Simulation summary

Within r2SCAN+rVV10, C(N) in calcium tungsten nitride (Ca3WN3) (P63/m, No. 176) (1/12 substitution) (remark: doubtful: it includes the strain energy of another functional's geometry) is found to have a substitutional energy of 2.03 eV. The (10-11) surface of Be2Zr (P6/mmm) (9.2 Å film) was studied in HSE06 (remark: doubtful: the cells may differ in a second way, such as a distortion that only some of them made, so their differences needn't come from the stated change), where its E_vac − E_F equals 3.58 eV.